At the LAK with a full core hole on r2SCAN geometries level, an O atom (neighbours Zn at 1.88 Å (which has 4 O), Zn at 2.02 Å (4 O), In at 2.06 Å (5 O), Zn at 2.25 Å (5 O)) in amorphous oxide of In and Zn in the atomic ratio 1:1 (defect-free, quenched sample 4, 1 eV broadening, energy scale calibrated to ZnO's measured peak) (remark: not checked against measurements; a learned potential made the glass) shows an O K-edge XAS peak cross-section (1st of 4 peaks) of 0.88 Mb, an O K-edge XANES peak height (absolute cross section, 2nd of 4 peaks) of 0.82 Mb, a photoabsorption cross-section σ at the 3rd of 4 O K-edge peaks of 0.83 Mb and an O K-edge XAS peak cross-section (peak 4 of 4) of 0.41 Mb. At the ωB97M-V//ωB97X-D3(BJ) level, the dipolar dissociation (DD) channel e⁻ + Nb(NH2)5 → [NH2]⁻ + [Nb(NH2)4]⁺ + e⁻ (gas phase) (remark: not checked against measurements) shows a thermodynamic threshold (T = 0 K) of 7.73 eV. At the rev-vdW-DF2 level, an ordered monolayer of the thiol C11H24OS (R-SH → RS* + ½ H2, R = 11-hydroxyundecyl) on pristine (100) facet of Cu (5.26 molecules per nm², 2 per cell) (remark: this kind of calculation missed its lab check; without the metal adatoms that real thiolates bind; such changes were mostly too negative) shows a work-function modification Δϕ due to the coating of -1.26 eV. At the transition-state theory on PBE0-D3(BJ) level, the gas-phase reaction ZnH(OtBu) → ZnH(OH) + Me2C=CH2 (remark: not checked against measurements) shows a lg(k∞/s⁻¹) at T = 200 °C of -13.2, a lg(k∞/s⁻¹) at T = 300 °C of -8.4 and a lg(k∞/s⁻¹) at T = 400 °C of -5.0. At the r2SCAN-D4/SMD//B3LYP-D4 with 12 explicit outer waters level, the aqueous equilibrium [VO2(H2O)4]⁺ + Cl⁻ + H⁺ ⇌ [VOCl(OH)(H2O)3]⁺ + H2O (remark: not checked against measurements, and ωB97M-V/SMD's mean absolute error on binding constants is 1.8 log units) shows a logarithm of the equilibrium constant (log_10 K) at 25 °C of -5.9. According to ωB97M-V//r2SCAN+rVV10, WF6 adsorbed on Si0.5Ge0.5(100), with OH on each dimer's Si and H on its Ge, on alternate sides of the row (coverage 0.82 per nm², intact) (remark: not checked against measurements; one random arrangement of the alloy) has an E_ads (negative for stable adsorption) of -0.65 eV. At the harmonic transition-state theory on optB88-vdW//rev-vdW-DF2 level, dissociation of adsorbed CH2OH into CHOH* and H* on Si-terminated CoSi2(111) (remark: the same calculation in rev-vdW-DF2 missed its lab check on barriers) shows a log10 of the forward rate constant in s⁻¹ at 200 °C of 7.9, a log10 of the forward rate constant in s⁻¹ at 300 °C of 8.7, a log10 of the forward rate constant in s⁻¹ at 400 °C of 9.2 and a log10 of the reverse rate coefficient in s⁻¹ per surface site at 300 °C, for unit coverages of the reacting species of 9.6. According to rev-vdW-DF2 on r2SCAN+rVV10 geometries, one W atom on a freestanding ML h-BN membrane with a single B-site vacancy (V_B) (remark: the same calculation in r2SCAN+rVV10 missed its lab check) has an adsorption energy at the most stable site, relative to the isolated atom (positive = bound) of 10.79 eV, a relative energy of the permeation transition state (reference: isolated atom) of -9.55 eV, an energy relative to an adatom on the pristine sheet at its deepest site of -10.44 eV and a saddle-point energy for permeation through the sheet, relative to an adatom on the pristine sheet of -9.20 eV. According to RPBE//PBE0-D3(BJ), the gas-phase reaction Al(iPr-amd)(C2H5)2 → Al(C2H5)2 + iPr-amd (iPr-amd: N,N'-diisopropylacetamidinate) (remark: not checked against measurements) has a 298 K enthalpy of reaction of 412.0 kJ/mol. At the HSE06 level, a silver interstitial (Ag_i) in α-quartz O2Si [P3221] (charge +2, spin 1/2, about C2 symmetry, nucleus: Ag with 6 O at 2.06 to 2.50 Å, part of the defect and with the most spin) (remark: transition-metal guests' couplings missed their lab check; the orbital term is left out, and may be large) shows a Fermi contact term a for ¹⁰⁷Ag of -17.7 MHz and an axial component b of the ¹⁰⁷Ag hyperfine tensor (A∥ = A_iso + 2b) of -39.0 MHz. According to HISS, V_O with 2 added H near the a-HfO2/a-In3GaZn2O8 interface (0.5 Å into the amorphous In3GaZn2O8 from interface 1) (remark: one site in one model; the passivant doesn't stay bonded at the defect; a nearby site is lower; a lower state of another sort isn't counted; includes a wider rearrangement of the stack; the same calculation in HSE06 missed its lab check) has a defect level (+4/+2) above EV of a-In3GaZn2O8 of 2.02 eV. According to CCSD(T)//ωB97X-D3(BJ), the WOCl + O⁺ + 2e⁻ channel in the electron ionization of gas-phase WO2Cl (remark: not checked against measurements; a large triples correction) has a thermodynamic threshold (T = 0 K) of 20.62 eV. According to r2SCAN+rVV10, the reaction Ru(chd)(CO)3 → Ru(chd)(CO)2* + CO (Ru(chd)(CO)3 = tricarbonyl(1,3-cyclohexadiene)ruthenium) on TiN(111) ending in a complete oxygen layer at the would-be nitrogen sites, with every third O atom bonded to H (0.93 nm² cell) has a dTS(Ru–O) of the bond formed in the reaction of 4.00 angstrom, a dTS(Ru–C) of the bond cleaved in the reaction of 3.29 angstrom, a lower bound on the imaginary frequency of the transition state of 83 cm^-1 and a zero-point energy of the transition state less that of the separated reactants of -0.05 eV. At the r2SCAN+rVV10 level, a surface Al atom (bonded to 6 Ru and 4 Al, and to C of the adsorbate; level with the adsorbate-free surface's top heavy atom) beside intact adsorbed CH3 on clean (110)-oriented RuAl surface (coverage 1.00 per nm²) shows a shortest Al-Ru bond distance of 2.55 angstrom, a distance from Al to its farthest bonded Ru neighbor of 2.60 angstrom, a shortest Al–Al bond of 2.94 angstrom, a longest Al–Al bond of 2.97 angstrom and an Al–C(ads) bond length of 2.26 angstrom. According to LDA, wurtzite Zn0.67Mg0.33O with Sr on 4.17% of the cation sites (stress-free, one quasi-random Zn30Mg16Sr2O48 cell) (remark: not checked against measurements) has a static k value perpendicular to the c-axis at fixed strain of 7.64 and a static dielectric constant along c at fixed strain of 8.73. At the r2SCAN+rVV10 level, cluster of 6 Rh atoms on Ru(0001) (lowest flat-lying form) (remark: the program warned about an electronic state) shows a d_min(Rh-Rh) in the cluster of 2.63 angstrom, a shortest bond length to surface Ru of 2.51 angstrom, a cluster net charge from Bader analysis of -0.82 e, a ms of the cluster (Hirshfeld, net) of 2.4 μ_B and an adhesion energy of the cluster to the support, without cluster relaxation energy (positive = attractive) of 19.15 eV. According to r2SCAN, C at the coincidence boundary between Mo (110) and Ti (0001) (one solute atom per 1.05 nm², matched at 15:14 surface cells, rotated by 0.4°, Ti strained by 1.4% and -0.6%) (remark: not checked against measurements; an idealized interface, with no sites tried inside the Ti; the partner has distorted; the host has moments that may be an artifact) has a free-surface segregation energy from an interstitial site in bulk Mo (negative if bound) (solute on the Ti fracture surface) of -2.08 eV. At the r2SCAN+rVV10 level, the reaction Si2H6(g) + H* → SiH3* + SiH4(g) (exchange with a surface group; the molecule's Si atom gives one of its own H atoms to the leaving group, and takes the surface's) at a surface Si atom on strained Si(001)-2x1:H (+3.0% in-plane, negative for compression) (2.51 nm² cell) shows a lower bound on the imaginary frequency of the transition state of 63 cm^-1. At the r2SCAN on r2SCAN+rVV10 geometries level, reacted SiCl4 (split into Cl3H2NSi (with NH2 from the slab, with no bond to the surface) and Cl (on Al)) on AlN(0001) with three NH2 and one NH3 per four outermost Al atoms, one on each (coverage 1.00 per nm²) (remark: the slab has an unscreened polarization field; other products may be lower) shows a ΔVL on adsorption with respect to the adsorbate-free substrate of 0.94 eV. According to HSE06, wurtzite Al0.67Sc0.33N with Be on 6.25% of the cation sites and compensating vacancies on 2.08% of the N sites (stress-free, one quasi-random Al29Sc16Be3N47 cell, single domain) (remark: the same calculation in r2SCAN+rVV10 missed its lab check) has a d33 of 22.6 pm/V, a d31 of -8.2 pm/V, a d15 of -2.9 pm/V and an effective piezoelectric coefficient d33,f of a clamped film along c of 12.57 pm/V. At the ωB97M-V//ωB97X-D3(BJ) level, the gas-phase dissociation MoCl5(SMe)⁺ (rearranged) → MoCl4(SMe) + Cl⁺ (remark: not checked against measurements) shows a ΔE of dissociation at 0 K of 6.34 eV. According to r2SCAN with HSE06 band edges, a ruthenium interstitial (Ru_i) in OZn (remark: a lower state may be missing; an unsure finite-size correction; such peaks were too low in GaN) has a free-to-bound emission peak (radiative electron capture, initial q = +3) of 0.80 eV. According to r2SCAN on HSE06 geometries, O on C's site next to interstitial F in 4H-SiC [P63mc] (4H polytype, charge 0, spin 1/2, on the quasi-cubic site of C, about Cs symmetry, nucleus: Si with 3 C at 1.84 to 1.85 Å and 1 F at 1.98 Å, with the most spin) (remark: the isotropic part lacks core polarization) has an isotropic ²⁹Si hyperfine parameter A_iso of -108 MHz and a ²⁹Si anisotropic hyperfine parameter b (with A∥ = a + 2b) of -43.7 MHz. According to r2SCAN, a Ga atom (bonded to 6 O at 1.91 to 2.25 Å) in amorphous form of Ga2O3 (defect-free, quenched sample 2) (remark: such values missed their lab check; a learned potential made the glass) has a C_Q (e²qQ/h) of ⁷¹Ga of 17.2 MHz and an asymmetry parameter η of the electric field gradient tensor of 0.55. According to HSE06 on r2SCAN geometries, an O atom (bonded to 2 In and 1 Ga; 3.87 Å from the defect) at interstitial H (charge -1; as H on metal; nearest metals In at 1.7 Å, Ga at 3.1 Å, Ga at 3.5 Å, Zn at 3.7 Å and Ga at 3.7 Å) in reduced-density amorphous InGaZnO4 (ρ = 5.24 g cm⁻³) (remark: such values missed their lab check; a learned potential made the glass; usually not the lowest form at this charge) has a ¹⁷O C_Q of 4.18 MHz. At the PBE0-D3(BJ)//ωB97X-D3(BJ) level, the gas-phase dissociative electron attachment e⁻ + Ge(CH2Ph)Cl3 → GeCl3 + CH2Ph⁻ (remark: not checked against measurements) shows a thermodynamic threshold (T = 0 K) of 1.92 eV. At the transition-state theory on r2SCAN+rVV10 level, the reaction [C2H3O2]* + Mo(C6H6)2 → [C2H3O2]Mo(C6H6)* + C6H6 at a full inhibitor layer of acetic acid (bound by AcOH + NH2* → C2H3O2* + NH3; 4.3 per nm²) on amorphous Si3N4 with 4.3 NH2 and 4.3 NH per nm² (1.16 nm² cell, gas at 10 Pa) (remark: not checked against measurements; from a constrained structure, not a true saddle; its edge-sharing tetrahedra may be unusually reactive; one patch of a glass that a learned potential made; the slab has a lower form; the true top may be higher; with estimated vibrations) shows a log10 of the pre-exponential factor for the reaction from the adsorbed state in s⁻¹ at 250 °C of 12.2 and a log10 of the first-order rate constant for reaction of the adsorbed species, in s⁻¹, at 250 °C of 4.7. According to HSE06 + Boltzmann transport with a constant relaxation time, MnP-type PW (r2SCAN structure, axes b < a < c) (remark: the same calculation in r2SCAN missed its lab check on Hall coefficients for a constant mean free path; so anisotropic that a polycrystal's value can lie far from the mean) has a low-field Hall coefficient R0 for H ∥ a at T = 295 K of -1.14 ×10⁻¹⁰ m³/C, an ordinary Hall coefficient for B ∥ b and ωcτ ≪ 1 at 295 K (RH < 0 for electrons) of -4.80 ×10⁻¹⁰ m³/C, a low-field ordinary Hall coefficient RH at 295 K for B ∥ c of 3.10 ×10⁻¹⁰ m³/C and an ordinary Hall coefficient R0 in the weak-field limit at 295 K, averaged over directions (negative for electron-like carriers) of -0.947 ×10⁻¹⁰ m³/C. At the PBEsol level, off-center O_Si in Ni3Si [Pm-3m] (remark: not checked against measurements) shows a relative formation energy of O (most stable site = 0) under extreme Ni-rich conditions, at which a native defect forms at no energy cost of 0.00 eV, a relative formation energy of O (most stable site = 0) under extreme Si-rich conditions, at which a native defect forms at no energy cost of 1.97 eV and a ΔEf relative to the most stable O site (midpoint chemical potentials) of 0.86 eV. According to r2SCAN+rVV10, wurtzite-type Al0.75Sc0.25N containing Ti at 12.5% of cation sites and charge-balancing cation vacancies at 4.17% of cation sites (stress-free, one quasi-random Al28Sc12Ti6N48 cell) (remark: not checked against measurements) has a cell length a of 3.299 angstrom and a unit-cell dimension along the c axis of 4.776 angstrom. According to ωB97X-D3(BJ), the transition state for conversion of SiHCl3 and (CH3)2NNH2 into SiHCl2NHN(CH3)2 and HCl by homogeneous vapor-phase protonolysis (singlet path) has an incipient H–Cl bond distance of 1.80 angstrom and a Mayer bond order of the forming H-Cl bond of 0.36. According to r2SCAN+rVV10, a top Hf atom (originally bonded to 6 F) carrying 3 C2H5 (the surface has 3 F fewer) on HfF4 in amorphous form (1.39 nm² cell) (remark: one site of one small amorphous model) has a Bader charge of the Hf atom of 2.50 e, a total Bader charge of the ligands of -1.49 e, a distance the Hf atom is displaced outwards of 0.14 angstrom, a shortest bond length between the Hf atom and the surface of 2.11 angstrom and a number of unbroken bonds between the Hf atom and the surface of 3.